Calculated properties

Formula & Space group & Case & Method & Remark & Result \\
\hline
Rh⁻ formation from gaseous Rh(PH3) by electron attachment with loss of neutral PH3 & - & - & r2SCAN-D4//ωB97X-D3(BJ) & not checked against measurements; an atom's spin-orbit lowering may be too small & thermochemical reaction threshold ΔE(0 K) 0.89 eV \\
a-In-Ga-O (cation ratio In:Ga = 1:5) & - & Ga atom (neighbours O at 1.88, 1.93, 1.93, 1.97 and 2.10 Å; nearest metal In at 3.11 Å; 7.08 Å from the defect) at an O vacancy holding one H (charge 0; as H on metal; the missing O was bonded to 3 Ga; nearest metals Ga at 1.8 Å, Ga at 1.8 Å, Ga at 2.4 Å, Ga at 3.4 Å and Ga at 3.5 Å) & LAK on r2SCAN geometries & not checked against measurements; a learned potential made the glass; the isotropic part lacks core polarization; this form is never the stable one in HSE06 & isotropic hyperfine coupling a_iso of gallium-69 26.1 MHz; smallest-magnitude ⁶⁹Ga A-tensor principal value 24.4 MHz; ⁶⁹Ga hyperfine tensor eigenvalue of second-largest magnitude 24.7 MHz; ⁶⁹Ga hyperfine principal value (largest in magnitude) 29.2 MHz \\
a-Ga-Zn-O (cation ratio Ga:Zn = 1:5) & - & O atom (bonded to 2 Ga and 2 Zn at 1.93 to 2.12 Å), defect-free, quenched sample 2 & r2SCAN & such values missed their lab check; a learned potential made the glass & ¹⁷O QCC (C_Q) 2.46 MHz; electric-field-gradient (EFG) asymmetry η 0.59 \\
gas-phase dissociative electron attachment e⁻ + GaMe2(OiPr) → GaMe(OiPr) + CH3⁻ & - & - & PBE0-D3(BJ)//ωB97X-D3(BJ) & not checked against measurements & thermochemical reaction threshold ΔE(0 K) 3.16 eV \\
gas-phase ligand exchange between CuCl and AlH(CH3)2 to form CuH and Al(CH3)2Cl & - & - & ωB97M-V//ωB97X-D3(BJ) & - & quantum tunnelling correction factor at 100 °C from the Eckart model for the highest transition state 1; quantum tunnelling correction factor at 200 °C from the Eckart model for the highest transition state 1; quantum tunnelling correction factor at 300 °C from the Eckart model for the highest transition state 1; quantum tunnelling correction factor at 400 °C from the Eckart model for the highest transition state 1 \\
acidic Si-O hydrolysis of Si(OH)3-OTi(OH)3 (Ti silicate cluster) with H3O⁺(aq) & - & 3 further explicit waters, etchant at 1 mol/L, associative path & ωB97M-V/SMD//B3LYP-D4 & this method missed its lab check; the change with temperature is unreliable; the metal has fewer neighbors than in many solids, so may react far more easily than its film; the metal may hold too few waters; forms with a further bridge, which can be much lower, were left out & Δ‡G at 80 °C (greatest increase from the reactants or any preceding local minimum) 78.3 kJ/mol; log10 k (Eyring, per bond, k in s⁻¹, 80 °C, 1 M etchant) 1.3; Δ‡G at 160 °C (greatest increase from the reactants or any preceding local minimum) 96.9 kJ/mol; log10 k (Eyring, per bond, k in s⁻¹, 160 °C, 1 M etchant) 1.3 \\
β-Ga2O3 & C2/m & F on O's site next to N on O's site, charge +1, spin 1/2, on the O site with 3 Ga at a mean 1.91 Å and the O site with 3 Ga at a mean 1.87 Å, about C1 symmetry, nucleus: Ga with 3 O at 1.83 to 1.86 Å and 1 N at 1.90 Å, 1.9 Å from the atom with the most spin & PBEsol on HSE06 geometries & - & ⁶⁹Ga quadrupole coupling constant 14.0 MHz; Voronoi spin population of the atom 0.000 electrons \\
underdense amorphous InGaZnO4 of density 5.24 g/cm³ & - & O atom (bonded to 2 Ga and 1 Zn; 2.94 Å from the defect) at interstitial H (charge -1; as a hydroxyl; nearest metals Ga at 2.5 Å, Zn at 2.5 Å, In at 2.7 Å, Zn at 3.0 Å and In at 3.1 Å) & r2SCAN & such values missed their lab check; a learned potential made the glass; it may ionize in a larger cell; metals trap two of the electrons, and in HSE06 such forms are almost never as stable as charge +1; includes a lasting rearrangement of the glass & ¹⁷O QCC (C_Q) -4.71 MHz; electric-field-gradient (EFG) asymmetry η 0.62 \\